Compound & Space group & Case & Functional & Remark & m$_e$* [m0] & measured \\
\hline
monoclinic Al$_2$Sc$_3$YN$_6$ & Cm & [001] axis strained uniaxially by -1.5% & PBE & - & 0.29 & - \\
NaBiF2Cl2 & P4mm & - & PBE & - & 0.40 & - \\
GaBN2 & R3m & - & mBJ & - & 0.49 & - \\
MgZnSi2O6 & C2/c & - & PBEsol & - & 0.48 & - \\
monoclinic ordered Hg$_{0.5}$Zn$_{0.5}$S & P2 & [001] axis strained uniaxially by +2.4% & r2SCAN & - & 0.14 & - \\
Mg2GeSiO6 & Cc & +4.5% shear strain between [100] and [010] & RPBE & - & 0.46 & - \\
cubic ZrHfSrPbO$_6$ & F$\bar{4}$3m & - & PBE & - & 0.38 & - \\
Ge2Sc2Te5 & Cm & - & optB88-vdW & doubtful & 0.80 & - \\
trigonal HfGeSi$_2$O$_8$ & P3m1 & - & r2SCAN & - & 0.62 & - \\
InAlSb2 & P3m1 & on the lattice of GaAlSb2 & PBE & - & 0.17 & - \\
rhombohedral TlLuSSe & R3m & - & PBE & - & 0.99 & - \\
orthorhombic AlB$_3$N$_3$P & Pmm2 & - & GFN1-xTB (tight binding) & - & 0.74 & - \\
MgCl2 & P42/mnm & - & PBEsol & - & 0.36 & - \\
cubic PbCdCs$_2$Br$_6$ & Fm$\bar{3}$m & (001)-plane biaxial strain: +2% & LAK & - & 0.30 & - \\
rhombohedral Hf$_3$SSe$_5$ & R3 & (0001)-plane biaxial strain: +1% & SCAN & - & 0.54 & - \\
tetragonal TiO$_2$ & P4$_2$/mnm & at the lattice parameters of SnO$_2$ & mBJ & doubtful & 0.99 & unstrained TiO2 (anatase, I41/amd): electron mass 1 m_e (smallest effective mass, slightly oxygen-deficient) \\